Simulation summary

| Formula | Space group | experiment | Theory | Result |
|---|---|---|---|---|
| perovskite BaZrS3 | Pnma | - | r2SCAN+rVV10 | electron DOS mass 0.52 m0; minimum directional electron effective mass 0.26 m0; effective electron mass m_n* in the direction of largest mass 0.58 m0; energy separation to the next conduction band at the CBM 0.07 eV; hole DOS mass 3.42 m0; minimum eigenvalue of the hole effective-mass tensor 1.52 m0 |
| CaGa2GeO6 | P21/c | - | r²SCAN | electron DOS mass 0.34 m0; minimum directional electron effective mass 0.32 m0; effective electron mass m_n* in the direction of largest mass 0.37 m0; energy separation to the next conduction band at the CBM 2.42 eV; hole DOS mass 4.26 m0; minimum eigenvalue of the hole effective-mass tensor 2.87 m0 |
| ordered KSn₀.₅Ge₀.₅Sb | R3m | - | r2SCAN+rVV10 | electron DOS mass 0.13 m0; minimum directional electron effective mass 0.09 m0; effective electron mass m_n* in the direction of largest mass 0.39 m0; energy separation to the next conduction band at the CBM 1.22 eV; hole DOS mass 1.07 m0; minimum eigenvalue of the hole effective-mass tensor 0.15 m0 |
| InSBr | R3m | - | r²SCAN | electron DOS mass 1.06 m0; minimum directional electron effective mass 0.46 m0; effective electron mass m_n* in the direction of largest mass 0.60 m0; energy separation to the next conduction band at the CBM 2.86 eV; valence-band density-of-states effective mass in r2SCAN 6.25 m0; minimum eigenvalue of the hole effective-mass tensor 0.53 m0 |
| CrBa₂Se₂Br₂ | I4/mmm | - | r2SCAN+rVV10 | electron DOS mass 2.27 m0; minimum directional electron effective mass 0.48 m0; energy separation to the next conduction band at the CBM 1.05 eV; hole DOS mass 4.38 m0; minimum eigenvalue of the hole effective-mass tensor 1.64 m0; m_h* along the heaviest direction 2.89 m0 |
| Sr₂GeO₄ | P2₁/c | - | r²SCAN | electron DOS mass 0.41 m0; minimum directional electron effective mass 0.40 m0; effective electron mass m_n* in the direction of largest mass 0.43 m0; energy separation to the next conduction band at the CBM 1.58 eV; hole DOS mass 16.67 m0; minimum eigenvalue of the hole effective-mass tensor 6.53 m0 |
| NbSe₂Cl₂ | P1̄ | - | r2SCAN+rVV10 | electron DOS mass 3.92 m0; minimum directional electron effective mass 0.60 m0; effective electron mass m_n* in the direction of largest mass 7.26 m0; energy separation to the next conduction band at the CBM 0.84 eV; hole DOS mass 4.66 m0; minimum eigenvalue of the hole effective-mass tensor 1.15 m0 |
| Sn₂KI₅ | I4/mcm | - | r2SCAN+rVV10 | electron DOS mass 0.85 m0; minimum directional electron effective mass 0.21 m0; energy separation to the next conduction band at the CBM 0.64 eV; hole DOS mass 4.74 m0; minimum eigenvalue of the hole effective-mass tensor 1.41 m0; m_h* along the heaviest direction 2.50 m0 |
| calcite-type InBO3 | R-3c | - | r²SCAN | electron DOS mass 0.46 m0; minimum directional electron effective mass 0.40 m0; effective electron mass m_n* in the direction of largest mass 0.64 m0; energy separation to the next conduction band at the CBM 3.56 eV; hole DOS mass 6.49 m0; minimum eigenvalue of the hole effective-mass tensor 1.38 m0 |
| BaCs₄As₂ | P4₂/mcm | - | r2SCAN+rVV10 | electron DOS mass 0.26 m0; minimum directional electron effective mass 0.22 m0; effective electron mass m_n* in the direction of largest mass 0.31 m0; energy separation to the next conduction band at the CBM 0.68 eV; hole DOS mass 1.41 m0; minimum eigenvalue of the hole effective-mass tensor 0.93 m0 |
| Sr3Mn4Hg2P6 | C2/m | - | r2SCAN+rVV10 | electron DOS mass 0.58 m0; minimum directional electron effective mass 0.23 m0; effective electron mass m_n* in the direction of largest mass 0.70 m0; energy separation to the next conduction band at the CBM 0.39 eV; hole DOS mass 1.73 m0; minimum eigenvalue of the hole effective-mass tensor 0.36 m0 |
| half-Heusler ZrIrAs | F-43m | - | r2SCAN+rVV10 | electron DOS mass 0.13 m0; minimum directional electron effective mass 0.15 m0; effective electron mass m_n* in the direction of largest mass 0.15 m0; energy separation to the next conduction band at the CBM 2.14 eV; hole DOS mass 1.89 m0; minimum eigenvalue of the hole effective-mass tensor 0.50 m0 |
| petedunnite (CaZnSi2O6) | C2/c | - | r²SCAN | electron DOS mass 0.42 m0; minimum directional electron effective mass 0.41 m0; effective electron mass m_n* in the direction of largest mass 0.44 m0; energy separation to the next conduction band at the CBM 2.34 eV; hole DOS mass 5.53 m0; minimum eigenvalue of the hole effective-mass tensor 2.87 m0 |
| In₂Zn₂S₅ | R3m | - | r2SCAN+rVV10 | electron DOS mass 0.17 m0; minimum directional electron effective mass 0.18 m0; effective electron mass m_n* in the direction of largest mass 0.20 m0; energy separation to the next conduction band at the CBM 1.06 eV; hole DOS mass 2.18 m0; minimum eigenvalue of the hole effective-mass tensor 0.58 m0 |
| SnO | Pca2₁ | - | r²SCAN | electron DOS mass 1.31 m0; minimum directional electron effective mass 0.40 m0; effective electron mass m_n* in the direction of largest mass 0.60 m0; energy separation to the next conduction band at the CBM 0.26 eV; hole DOS mass 1.80 m0; minimum eigenvalue of the hole effective-mass tensor 0.80 m0 |
| GaSe | P2/m | GaSe (hexagonal, P63/mmc): electron mass = 0.5 m_e (in the basal plane); GaSe (phase not stated): hole mass = 0.5 m_e (density-of-states, approximate value, p-type, Hall constant) | r2SCAN+rVV10 | electron DOS mass 0.60 m0; minimum directional electron effective mass 0.33 m0; effective electron mass m_n* in the direction of largest mass 0.40 m0; energy separation to the next conduction band at the CBM 1.36 eV; hole DOS mass 2.38 m0; minimum eigenvalue of the hole effective-mass tensor 0.51 m0 |
| YSeBr | Pmmn | - | r2SCAN+rVV10 | electron DOS mass 1.97 m0; minimum directional electron effective mass 0.73 m0; effective electron mass m_n* in the direction of largest mass 1.38 m0; energy separation to the next conduction band at the CBM 0.60 eV; hole DOS mass 1.87 m0; minimum eigenvalue of the hole effective-mass tensor 0.44 m0 |
| tetragonal InAgSe₂ | - | - | r2SCAN+rVV10 | electron DOS mass 0.07 m0; minimum directional electron effective mass 0.06 m0; effective electron mass m_n* in the direction of largest mass 0.08 m0; energy separation to the next conduction band at the CBM 2.33 eV; hole DOS mass 0.62 m0; minimum eigenvalue of the hole effective-mass tensor 0.32 m0 |
| InBN2 | R-3m | - | r²SCAN | electron DOS mass 0.365 m0; minimum directional electron effective mass 0.309 m0; effective electron mass m_n* in the direction of largest mass 0.529 m0; min[E_CB2(k) − E_CB1(k)] for k near the CBM 3.56 eV; hole DOS mass 5.15 m0; minimum eigenvalue of the hole effective-mass tensor 0.496 m0 |
| MnBr₃ | R3 | - | r2SCAN+rVV10 | electron DOS mass 3.12 m0; minimum directional electron effective mass 1.28 m0; effective electron mass m_n* in the direction of largest mass 2.36 m0; energy separation to the next conduction band at the CBM 0.29 eV; hole DOS mass 12.33 m0; minimum eigenvalue of the hole effective-mass tensor 5.60 m0 |
| PbGe3S4 | Pm | - | r²SCAN | electron DOS mass 0.62 m0; minimum directional electron effective mass 0.10 m0; effective electron mass m_n* in the direction of largest mass 1.29 m0; energy separation to the next conduction band at the CBM 1.53 eV; hole DOS mass 1.11 m0; minimum eigenvalue of the hole effective-mass tensor 0.37 m0 |
| Zr₂PNI₂ | P2₁/m | - | r2SCAN+D4 | electron DOS mass 1.20 m0; minimum CB to CB+1 separation ΔE_min around the CBM 0.62 eV; minimum directional electron effective mass 0.27 m0; energy separation to the next conduction band at the CBM 0.76 eV; hole DOS mass 0.72 m0; minimum splitting between the top two valence bands near the VBM 0.07 eV |
| PbPoB₂O₆ | R3̄ | - | r²SCAN | electron DOS mass 1.97 m0; minimum directional electron effective mass 0.76 m0; effective electron mass m_n* in the direction of largest mass 1.40 m0; energy separation to the next conduction band at the CBM 0.79 eV; hole DOS mass 0.86 m0; minimum eigenvalue of the hole effective-mass tensor 0.60 m0 |
| ZrGeTe₃Se | Pmn2₁ | - | r2SCAN+rVV10 | electron DOS mass 1.29 m0; minimum directional electron effective mass 0.43 m0; effective electron mass m_n* in the direction of largest mass 1.10 m0; energy separation to the next conduction band at the CBM 0.00 eV; hole DOS mass 1.29 m0; minimum eigenvalue of the hole effective-mass tensor 0.75 m0 |